Simulation summary

| compound | space group | method | result |
|---|---|---|---|
| Ir9Y2Sr | R-3m | r2SCAN | mean atoms-in-molecules (AIM) basin volume for Sr 15.6 Å^3; mean atoms-in-molecules (AIM) basin volume for Y 14.2 Å^3; mean atoms-in-molecules (AIM) basin volume for Ir 18.9 Å^3 |
| Sc6Ir5Cu | Cmmm | r2SCAN | mean atoms-in-molecules (AIM) basin volume for Sc 9.7 Å^3; mean atoms-in-molecules (AIM) basin volume for Ir 24.7 Å^3; mean atoms-in-molecules (AIM) basin volume for Cu 17.5 Å^3 |